Simulation summary

## NbMoSn4 (space group I4/mcm)
LAK results
E_f: 0.15 eV/atom

## Hg3S2Se (space group Cc)
r2SCAN results
E_f: -0.23 eV/atom

## MgBeSnPbP4 (space group I-4)
r2SCAN results
E_f: -0.23 eV/atom

## BeCu3S4 (space group P-43m)
r2SCAN results
E_f: -0.50 eV/atom

## ThSe2Cl2 (space group C2/m)
rVV10 results
E_f: -1.73 eV/atom

## Rb2SnBrCl5 (space group I4mm)
HSE06 results
E_f: -1.54 eV/atom

## ScGeSe3 (space group Cmc21)
PET-OMat-S (machine-learned potential) results
remark: doubtful: it includes the strain energy of another functional's geometry
E_f: -0.89 eV/atom

## Sc2BiSbO8 (space group Cmmm)
SevenNet-l3i5 (machine-learned potential) results
E_f: -2.14 eV/atom

## Hf4ZrSSe9 (space group Cm)
LDA results
remark: doubtful: it includes the strain energy of another functional's geometry
E_f: -1.41 eV/atom

## LaPtAuSi2 (space group P4/nmm)
HSE06 results
remark: doubtful: it includes the strain energy of another functional's geometry
E_f: -1.04 eV/atom

## MgZn3Mo4O16 (space group C2)
PBEsol results
E_f: -2.01 eV/atom

## NiIn3AuAg (space group I4/mmm)
PBEsol results
E_f: -0.02 eV/atom